{"compound": "Al3In3P2Bi3Sb", "space_group": "Pmm2", "method": "PET-OMAD-S (machine-learned potential)", "Voigt–Reuss–Hill shear modulus [GPa]": 19.50, "VRH Young's modulus [GPa]": 51.49, "VRH Poisson's ratio": 0.320, "longitudinal acoustic velocity (polycrystalline average) [km s⁻¹]": 3.579, "polycrystalline shear wave velocity [km s⁻¹]": 1.840, "Debye temperature (elastic) [K]": 198.1}
{"compound": "Co4Cu3", "space_group": "I4/mmm", "system": "-3% uniaxial strain along [100]", "method": "MEAM (force field)", "total energy per atom referenced to zero strain [meV atom⁻¹]": 7.148, "uniaxial stress σ (positive in tension) [GPa]": -6.918}
{"compound": "NbNi₂Pt₃Al₂", "space_group": "P3m1", "method": "PET-OMat-S (machine-learned potential)", "Voigt–Reuss–Hill shear modulus [GPa]": 47.38, "VRH Young's modulus [GPa]": 131.0, "elastic stiffness coefficient c11 [GPa]": 251.6, "elastic stiffness coefficient c12 [GPa]": 189.5, "elastic stiffness coefficient c13 [GPa]": 124.8, "elastic stiffness coefficient c33 [GPa]": 288.1}
{"compound": "Cr₃Ni", "space_group": "Cmmm", "method": "DFT-PBEsol", "average volume per atom [Å³/atom]": 10.9}
{"compound": "PtAg₆", "space_group": "I4/mmm", "method": "HISS", "density of states within about 0.2 eV of the Fermi energy [states/eV per atom]": 0.224}
{"compound": "Ag₅F₄I", "space_group": "I4/m", "system": "biaxially strained by +2.25% in the (001) plane", "method": "DFT-HSE06", "theoretical band-gap energy [eV]": 1.73}
{"compound": "Al5GaP5As", "space_group": "P1", "method": "DFT-HSE06", "formation enthalpy [eV/atom]": -0.68}
{"compound": "URh2Ga2", "space_group": "Fmmm", "method": "MACE-MPA-0 (machine-learned potential)", "formation enthalpy [eV/atom]": -0.46}
{"compound": "Sr₃PbHf₂O₉", "space_group": "P3̄m1", "method": "MACE-MPA-0 (machine-learned potential)", "formation enthalpy [eV/atom]": -2.94}
{"compound": "KHCl2", "space_group": "P21/m", "method": "TM", "remark": "doubtful: it includes the strain energy of another functional's geometry", "formation enthalpy [eV/atom]": -1.30}
{"compound": "Bi-I", "system": "shear strain of +0.75% between the [11̄00] and [112̄0] directions", "method": "AM05", "remark": "doubtful: the k-mesh, or the interpolation on it, may be too coarse", "density of states within about 0.2 eV of the Fermi energy [states/eV per atom]": 0.117}
{"compound": "MnCo7", "space_group": "Fm-3m", "method": "MEAM (force field)", "remark": "without LO-TO splitting", "top zone-centre optical mode [cm-1]": 263}
{"compound": "ordered Ga₀.₅Al₀.₅N", "space_group": "P3m1", "system": "P3m1 ordering, 38% unlike pairs", "method": "DFT-r2SCAN", "formation enthalpy [eV/atom]": -1.18}
{"compound": "Ba4AlInSn2P2", "space_group": "Pm", "method": "PET-OMAD-S (machine-learned potential)", "remark": "without LO-TO splitting", "top zone-centre optical mode [cm-1]": 422}
{"compound": "CrSCl", "space_group": "Pmmn", "method": "rev-vdW-DF2", "d_max from Cl to its first coordination shell [Å]": 2.360}
{"compound": "C₆Cl₄O₂", "space_group": "P2₁/c", "system": "P = 1.5 GPa", "method": "r²SCAN+rVV10", "remark": "doubtful", "electron band mass [m0]": 2.84}
{"compound": "CaSc₂Te₄", "space_group": "I422", "method": "PET-OMat-S (machine-learned potential)", "average volume per atom [Å³/atom]": 34.3}
{"compound": "K₂SI₃Br₃", "space_group": "Fmm2", "system": "+2.4% (001) biaxial strain, out-of-plane dimension fixed", "method": "DFT-HSE06", "average nearest-neighbor distance [Å]": 2.864, "min. I–1NN distance [Å]": 2.657, "d_max from I to its first coordination shell [Å]": 2.707}
{"compound": "PuBr₃", "space_group": "P6₃/m", "method": "DFT-PBEsol", "formation enthalpy [eV/atom]": -1.74, "observed": "PuBr3 (Cmcm): formation enthalpy = -187.2 kcal/mol (298 K)"}
{"compound": "Ba6SnO8", "space_group": "Fm-3m", "method": "DFT-PBEsol", "average volume per atom [Å³/atom]": 20.7}
{"compound": "PbCa2CuSi2O8", "space_group": "P-3m1", "method": "MACE-MPA-0 (machine-learned potential)", "remark": "without LO-TO splitting", "top zone-centre optical mode [cm-1]": 977}
{"compound": "Cs2CdSnTeSe3", "space_group": "Cmc21", "method": "DFT-HSE06", "relative energy E_rel (reference: Cm ordering) [meV atom⁻¹]": -4.188}
{"compound": "Ca2AlO4", "space_group": "I4/mmm", "method": "SevenNet-l3i5 (machine-learned potential)", "lowest zone-center optical phonon frequency (negative if imaginary) [cm-1]": 140.6}
{"compound": "TiNi₄Si₅", "space_group": "P4/mmm", "method": "PET-OMat-S (machine-learned potential)", "average volume per atom [Å³/atom]": 11.9}